Simulation summary

PBE predicts that Nb$_{3}$As$_{3}$I$_{2}$Br [Cm] has a mean distance from I to its 2 nearest neighbours of 2.829 Å and a mean distance from Br to its 2 nearest neighbours of 2.658 Å.
PBEsol gives Li$_{4}$H$_{8}$O$_{4}$I$_{3}$Cl [Pm] a mean distance from I to its 2 nearest neighbours of 2.512 Å.
PBE+D3(BJ) predicts that Ti2Cl3IBr2 [Pm] has a mean distance from I to its 2 nearest neighbours of 2.767 Å and a mean distance from Br to its 2 nearest neighbours of 2.563 Å.
r²SCAN+D3(BJ) predicts that Bi2IBr [C2/m] has a mean distance from I to its 2 nearest neighbours of 3.110 Å and a mean distance from Br to its 2 nearest neighbours of 2.929 Å.
PBEsol gives Cs$_{2}$PbSnI$_{5}$Br [Pmmm] a mean distance from I to its 2 nearest neighbours of 3.078 Å.